Calculated properties

According to r²SCAN, tetragonal Cd$_{2}$OS [I$\bar{4}$2d] has a strength of the strongest infrared line of 689 km/mol per formula unit, a strength per volume of all the infrared lines of 23.55 km/mol per Å³, a share of the strongest infrared line in the strength of all of 36 % and a highest vibration at Γ, without the longitudinal shift of 436 cm⁻¹.
At the r2SCAN+U level, monoclinic Cu$_{5}$VO$_{10}$As [P2$_{1}$/c] shows a strength of the strongest infrared line of 1361 km/mol per formula unit, a strength per volume of all the infrared lines of 57.56 km/mol per Å³, a share of the strongest infrared line in the strength of all of 12 % and a highest vibration at Γ, without the longitudinal shift of 998 cm⁻¹.
At the r2SCAN+U+rVV10 level, triclinic Ca$_{2}$CuP$_{2}$O$_{8}$ [P$\bar{1}$] shows a strength of the strongest infrared line of 1770 km/mol per formula unit, a strength per volume of all the infrared lines of 46.74 km/mol per Å³, a share of the strongest infrared line in the strength of all of 23 % and a highest vibration at Γ, without the longitudinal shift of 1082 cm⁻¹.